DFT results

At the RPBE//r2SCAN+rVV10 level, the reaction HfCp(NMe2)3 → Hf(C5H5)(NMe2)2* + NMe2* (HfCp(NMe2)3 = (cyclopentadienyl)tris(dimethylamido)hafnium) on Ru (0001), bare (1.01 nm² surface unit cell) (remark: not checked against measurements) shows a reaction energy (from the separated reactants to the adsorbed products) of 1.63 eV.
According to RPBE//r2SCAN+rVV10, the etch step *MoO2 + *Cl → MoO2Cl(g) (the Mo is an adatom, and takes Cl from the terrace) on Mo(110) with 0.9×10¹⁴ Cl/cm² on its terrace (surface unit cell of 1.12 nm²) (remark: not checked against measurements) has a reaction energy (to the adsorbed products, before desorption) of 0.73 eV and a reaction energy (to the adsorbed product in its lowest form found) of 0.41 eV.